Compound  Space group  Functional  Volume [Å³/atom]
copper beryllium tin telluride (Cu$_{2}$BeSnTe$_{4}$)  I$\bar{4}$2m, tetragonal  r2SCAN  27.0